TaMn2 [P63/mmc], +1.6% biaxial strain in the (0001) plane
functional: DFT (r2SCAN)
electronic density of states near the Fermi level (within about 0.4 eV): 1.376 states/eV per atom
strain energy E_s: 8.859 meV per atom
direction-averaged in-plane stress σ_ip (positive for tension): 6.898 GPa

Ti2Pt3Se10 [No. 164], -1.5% biaxial strain parallel to (11-20)
functional: PBE+D3(BJ)
remark: doubtful
electronic density of states near the Fermi level (within about 0.4 eV): 0.308 states/eV per atom

TaWSe4 [No. 164], +0.5% biaxial strain parallel to (0001)
functional: rev-vdW-DF2
electronic density of states near the Fermi level (within about 0.4 eV): 0.369 states/eV per atom

Ti2GeSi3 [No. 21], under +3.6% shear between [010] and [001]
functional: DFT (PBEsol)
electronic density of states near the Fermi level (within about 0.4 eV): 0.362 states/eV per atom
strain energy E_s: 4.659 meV per atom
τ: 2.854 GPa

TiCoSi [No. 62], with the lattice vectors of VCoSi
functional: DFT (PBE)
remark: doubtful: the average over energy may be far from the value at the Fermi level itself, and can even change the other way
electronic density of states near the Fermi level (within about 0.4 eV): 0.754 states/eV per atom

SnZr2NbO8 [P-4m2]
functional: DFT (PBE)
remark: doubtful
electronic density of states near the Fermi level (within about 0.4 eV): 0.247 states/eV per atom

Sn3V2S2Se8 [No. 156]
functional: DFT-LDA
electronic density of states near the Fermi level (within about 0.4 eV): 0.454 states/eV per atom
degree of spin polarisation around E_F: 60.37 %
largest local spin magnetic moment μ_spin: 1.221 Bohr magnetons

hexagonal Laves phase HfFe2, under 10 GPa pressure
functional: RPBE
electronic density of states near the Fermi level (within about 0.4 eV): 0.806 states/eV per atom
degree of spin polarisation around E_F: -6.24 %
largest local spin magnetic moment μ_spin: 1.756 Bohr magnetons

Ni3Sb2PBr [No. 5], uniaxial ε_[100] = +2.25%, ε_⊥ = 0
functional: DFT-LDA
electronic density of states near the Fermi level (within about 0.4 eV): 0.527 states/eV per atom

Ti2ZrN3 [No. 10]
functional: DFT (PBE)
electronic density of states near the Fermi level (within about 0.4 eV): 0.420 states/eV per atom

CaMn2Se4 [Fd-3m]
functional: DFT (r2SCAN)
electronic density of states near the Fermi level (within about 0.4 eV): 0.465 states/eV per atom
degree of spin polarisation around E_F: 99.82 %
largest local spin magnetic moment μ_spin: 4.028 Bohr magnetons

MnFePtNi [No. 47], uniaxial ε_[001] = +3%, ε_⊥ = 0
functional: DFT (PBEsol)
electronic density of states near the Fermi level (within about 0.4 eV): 0.906 states/eV per atom
largest local spin magnetic moment μ_spin: 3.185 Bohr magnetons
axial stress under uniaxial loading (tensile positive): 9.055 GPa

Re3P [I-42m]
functional: DFT (r2SCAN)
electronic density of states near the Fermi level (within about 0.4 eV): 0.566 states/eV per atom

La2CuO4 [Cmce]
functional: DFT (PBEsol)
electronic density of states near the Fermi level (within about 0.4 eV): 0.153 states/eV per atom

RuCuAl4 [No. 129], +2% biaxial strain parallel to (001)
functional: DFT (PBE)
electronic density of states near the Fermi level (within about 0.4 eV): 0.427 states/eV per atom
strain energy E_s: 6.662 meV per atom
direction-averaged in-plane stress σ_ip (positive for tension): 3.285 GPa

ZrTi3S8 [No. 21], -1% biaxial strain parallel to (001)
functional: DFT-LDA
electronic density of states near the Fermi level (within about 0.4 eV): 0.264 states/eV per atom